- gas-phase abstraction Ru(acac)3 + CH3 → Ru(CH3C(O)CHC(CH2)O)(acac)2 + CH4, acac: acetylacetonate: transition-state theory with Eckart tunneling on ωB97M-V//ωB97X-D3(BJ) (remark: not checked against measurements) log10 of the reaction probability per collision (100 °C, high-pressure limit) -9.0, log10 of the reaction probability per collision (200 °C, high-pressure limit) -8.2, log10 of the reaction probability per collision (300 °C, high-pressure limit) -7.6, log10 of the reaction probability per collision (400 °C, high-pressure limit) -7.2